According to optB88-vdW, ordered NbW0.5Mo0.5S4 in Pm has a density of states within about 0.4 eV of the Fermi level of 0.500 states/eV per atom.

At the MS1 level, a substitutional bismuth impurity at the mercury site (next to 1 Se and 3 Te) in ordered Cd0.25Hg0.75Se0.25Te0.75 in Amm2 (1 out of 12) (remark: doubtful: it includes the strain energy of another functional's geometry) shows a substitution energy of 1.20 eV.

According to PET-OMat-S (machine-learned potential), MnFeGa in I4mm has an elastic constant C44 of 118.3 GPa, a Poisson's ratio (Hill average) of 0.217, a longitudinal speed of sound in a polycrystal of 5.295 km/s, a transverse speed of sound in a polycrystal of 3.183 km/s and an elastic Debye temperature of 462.0 K.

According to r2SCAN meta-GGA, the (110) Co4NiIn5 surface in P4/mmm (8.7 Å thick film) has a magnetic moment of 0.58 μB/atom.

At the HSE06 hybrid DFT level, the (10-10) surface of BaCu2Al in R-3m (7.4 Å film) (remark: doubtful) shows a density of states within about 0.2 eV of the Fermi level of 0.404 states/eV per atom.

At the HSE06 hybrid DFT level, the (010) surface of FeBi2SnO6 in P21/c (6.0 Å film) shows an electron affinity of 2.87 eV.

At the r2SCAN meta-GGA level, the (100) SrNi5P2 surface in Immm (9.1 Å thick film) shows a work function of 3.69 eV.

At the SevenNet-0 (machine-learned potential) level, the (11-20) AgAuPdSn surface in P3m1 (4.6 Å thick film) shows a surface energy of 0.67 J/m2.